Calculated properties

Within r2SCAN meta-GGA, Fe2Sb (iron antimonide) (P4/nmm) is found to have a D_calc of 7.949 g/cm^3, an avg. NN distance rNN of 2.550 Å, a unit-cell parameter a of 4.020 Å, a c of 6.035 Å and an average distance from the Fe site to the atoms in its nearest-neighbour shell of 2.677 Å.

Within PET-OMat-S (machine-learned potential), AuHg intermetallic (P6_3/mmc) is found to have an E_form of 0.00 eV atom⁻¹.

ordered Al0.5Ga0.5P0.75As0.25 (Pm) (+0.8% uniaxial strain along [100]) was studied in HSE06@PBE, where its theoretical minimum direct band gap equals 2.145 eV.

AuInSeTe (P3m1) (at 6 GPa) was studied in DFT (PBE), where its theoretical energy gap equals 0.00 eV.